Computed values

GeTa3C3Sn (Amm2) / HSE06 hybrid DFT / DOS near E_F (about ±0.2 eV) 0.293 states/eV per atom
Nb2VS3 (R32) / DFT (PBEsol) / mean atomic volume 14.5 A^3/atom
Ta2O5 (Pbam) / revTPSS (remark: doubtful: it includes the strain energy of another functional's geometry) / relative energy E_rel (reference: Cmmm structure) 84.63 meV atom⁻¹
Mg2RuIn3 (R-3m) / SevenNet-0 (machine-learned potential) (remark: doubtful: it relaxed to a cell whose proportions differ from the given one's by over 8%) / mean atomic volume 21.4 A^3/atom
IrAl5 (Pmmm), under biaxial strain of +0.8% in the (010) plane / HSE06 hybrid DFT (remark: without LO-TO splitting) / ω_max(Γ) 404 cm-1
TiVC (P21/m) / DFT (PBEsol) / calculated band gap 0.00 eV
SrZn2O3 (Immm) / LMBJ / direction-averaged hole mass m_h (harmonic mean) 1.308 m_0
SrCr2C2 (I4/mmm), under biaxial strain of +1% in the (001) plane / N12 / DOS near E_F (about ±0.2 eV) 0.894 states/eV per atom / largest local magnetic moment (spin contribution) 0.000 Bohr magnetons / elastic strain energy 1.941 meV atom⁻¹ / avg. in-plane stress (+ = tension) 2.688 GPa
Cs2RuClBr5 (I4mm) / AM05 (remark: doubtful: it includes the strain energy of another functional's geometry) / enthalpy of formation -1.06 eV per atom
KNaTiF6 (P312), under biaxial strain of +1% in the (10-10) plane / GW (G0W0 from r2SCAN) / calculated lowest direct band-gap energy E_dir 9.938 eV
BaFe2C2 (I4/mmm), under biaxial strain of +1.5% in the (001) plane / DFT-LDA / mean atomic volume 13.5 A^3/atom
HfNiGa (I4mm) / r2SCAN meta-GGA (remark: without LO-TO splitting) / ω_max(Γ) 205 cm-1
AgAlSe2O8 (C2/m) / HSE06 hybrid DFT / electron effective mass 0.45 m_0
ordered Zr0.5Ti2.5WZn2 (I4/mmm) / DFT (PBEsol) / DOS near E_F (about ±0.4 eV) 0.868 states/eV per atom / Voigt–Reuss–Hill shear modulus 56.94 GPa / aggregate Young's modulus Y (VRH) 150.3 GPa / elastic stiffness coefficient c11 248.8 GPa / elastic stiffness coefficient c12 82.19 GPa / elastic stiffness coefficient c13 109.5 GPa
ordered TiPtGe0.5Si0.5 (R3m), under biaxial strain of -1% in the (0001) plane / DSH+SOC / calculated lowest direct band-gap energy E_dir 1.907 eV
Y2GeS (R-3m) / r2SCAN meta-GGA / lattice parameter a 4.056 Å / c 19.90 Å / density ρ 4.963 g/cc / average nearest-neighbor distance 2.862 Å / mean nearest-neighbour (NN) distance of sulfur for a coordination number of 6 2.885 Å
Pb3ZnTe4 (C2/m) / GFN1-xTB (tight binding) / K_0 72 GPa
MAX-phase niobium gallium carbide, under biaxial strain of -1.2% in the (11-20) plane / r2SCAN meta-GGA / lattice parameter a 3.117 Å / c 13.39 Å / density ρ 7.804 g/cc / average nearest-neighbor distance 2.324 Å / minimum first-shell coordination distance d_min of Nb 2.167 Å / largest Nb–ligand distance in the first coordination shell 2.186 Å [lab value: unstrained Nb2GaC (P63/mmc): a = 3.13, c = 13.56 Å, density 7.73 g/cm³ (theoretical density from lattice parameters)]
NiAg2SnTe4 (I-42m) / HSE06 hybrid DFT (remark: doubtful: the run may have ended in a false, metastable or unconverged electronic or spin state) / calculated band gap 0.00 eV
ordered Zn0.75Cd0.25S0.5Se0.5 (Cm) / Stillinger-Weber (force field) / S-wave velocity of the polycrystalline material 2.676 km/s / Debye temperature from elastic constants 314.7 K
AgAl4Si (P4/mmm) / r2SCAN meta-GGA / mean atomic volume 18.2 A^3/atom
AgAl4 (R-3m), uniaxial [11-20] strain of -1% / HSE06 hybrid DFT / DOS near E_F (about ±0.2 eV) 0.253 states/eV per atom / elastic strain energy 0.932 meV atom⁻¹ / σ (uniaxial, tension positive) -1.575 GPa
RhCu2Al4 (R-3m) / SevenNet-l3i5 (machine-learned potential) / K_0 116 GPa
NaAlS2 (C2) / PET-OMat-S (machine-learned potential) (remark: without LO-TO splitting) / ω_max(Γ) 510 cm-1
NaBa2CsCl6 (R3) / r2SCAN meta-GGA / calculated lowest direct band-gap energy E_dir 5.779 eV
ordered Ba0.5Sr0.5NbO3 (Fm-3m) / HISS / min. optical phonon freq. at Γ (imag. as negative) 96.39 cm-1
Hg3NBr3 (Pm) / r2SCAN meta-GGA / mean atomic volume 27.3 A^3/atom
Cu2PS4 (I-42m) / DFT (PBEsol) / calculated band gap 0.00 eV
Na3Li2InO4 (C2) / r2SCAN+D3(BJ)-ATM (remark: doubtful: it includes the strain energy of another functional's geometry) / E_mix (ref. Li5InO4 and Na5InO4, both C2/m) 62.89 meV atom⁻¹
ordered Na0.25Li0.5K0.25I (I-42m) / DFT (PBEsol) / K_0 12 GPa
ordered MgGe2S1.5Se1.5 (Cm) / r2SCAN meta-GGA / min. optical phonon freq. at Γ (imag. as negative) -48.03 cm-1
Ag2B2TeSe3 (C2) / HSE06 hybrid DFT / enthalpy of formation -0.08 eV per atom